DFT results

At the r2SCAN+rVV10 on rev-vdW-DF2 geometries level, single Re atom on suspended single-layer 1H-NbS2 with one V_S in the top face (remark: not checked against measurements; a trap on the path costs more to leave; from below, a trap on the path costs more to leave; noisy, as this method makes the sheet falsely magnetic) shows a ΔE‡ for downward passage through the sheet, relative to the landing site on the upper face of 1.52 eV and a through-sheet diffusion barrier from below, starting at the landing site of 1.21 eV.
According to rev-vdW-DF2, the band of the antisymmetric deformation of CH3 bonded to N (mixed with the antisymmetric deformation of CH3 bonded to Si; 4 modes per cell) at the reacting site after the step SiMe3(NMe2) → SiMe3* + NMe2* on bare (100) facet of MgO (1.4 nm² surface cell) (remark: not checked against measurements; the product may have lower forms) has an IR intensity per cell with the field normal to the surface of 3.3 km/mol.
According to r2SCAN meta-GGA, an In atom (bonded to 5 O at 2.03 to 2.36 Å) in amorphous InGaZnO_x (In/Ga/Zn molar ratio 4/1/1) (sample 6, generated by quenching, no defect introduced) (remark: such values missed their lab check, which had only other elements; a learned potential made the glass) has a ¹¹⁵In nuclear quadrupole coupling constant (C_Q) of 279 MHz and a quadrupolar asymmetry of 0.78.
According to transition-state theory on r2SCAN on r2SCAN+rVV10 geometries, one Ar atom in WO3 (amorphous) (remark: not checked against measurements; a learned potential made the glass; its cells are open ones, with large voids; uncertain by an order of magnitude or more; a real film may be far more permeable; in some cells one of the path's saddles is unconfirmed, so the barrier may be too low, or a lower path may be missing, or the top is approximate, as no saddle converged) has a base-10 logarithm of the dilute-gas permeability P in mol/(m s Pa) at 200 °C, median across 3 cells of -13.8 and a base-10 logarithm of the dilute-gas permeability P in mol/(m s Pa) at 400 °C, median across 3 cells of -13.6.
According to r2SCAN meta-GGA, Ga at the bcc Mo Σ13 (431)[-111] symmetric tilt boundary (1 solute atom per 1.01 nm²) (remark: only its sign was checked against measurements) has a solute-induced change in the work of separation per solute atom in the Rice-Wang model, lowest-energy site on either fracture surface (negative = embrittling) of -1.11 eV and a change in work of separation per unit area (solute at its most stable site on either fracture surface) of -0.18 J/m^2.
At the r2SCAN molecular dynamics level, the recoil ejection of HfCl from the surface of initially bare monoclinic HfO2(-111), then modified (O replaced by 2 Cl: 3.1 per nm²) (kick along the outward normal to the group HfCl as a whole with ligands that it shared with its neighbours, which has 4 Hf-O, 1 Hf-Cl and 1 Cl-Hf bonds to the surface and whose Hf lies 2.33 Å below the highest atom, 1.31 nm² cell at 0 K, one trajectory after a recoil of 25.31 eV, the departing fragment being the kicked atoms with any ligands that hung on them, less any that have broken away) shows a normal-component kinetic energy of the leaving fragment at 338.8 fs of 1.22 eV.
At the harmonic transition-state theory on optB88-vdW//rev-vdW-DF2 level, CH4* → CH3* + H* on Ni/Si-terminated NiSi(111) with 5.2 CH3 per nm² already adsorbed (supercell area of 1.16 nm²) (remark: the same calculation in rev-vdW-DF2 missed its lab check on clean surfaces' barriers) shows a base-10 logarithm of the forward reaction rate constant in s⁻¹ at 200 °C of -7.0, a base-10 logarithm of the forward reaction rate constant in s⁻¹ at 300 °C of -4.0, a base-10 logarithm of the forward reaction rate constant in s⁻¹ at 400 °C of -1.8, a log₁₀(k_−1/s⁻¹), reverse step, per site with θ = 1 for each reacting adsorbate, T = 300 °C of 7.0 and a log10(s_r) at 300 °C, with s_r the reactive sticking coefficient without blocking by the layer of -15.1.
According to r2SCAN+rVV10, SiH2(NEt2)2 adsorbed on hydroxylated wurtzite ZnO(0001), with 5.6 bridging OH per nm² (non-dissociative adsorption, θ = 0.69 nm⁻²) (remark: not checked against measurements; the slab has an unscreened polarization field; a bond of the surface opens) has an adsorption energy (negative if bound) of -2.05 eV.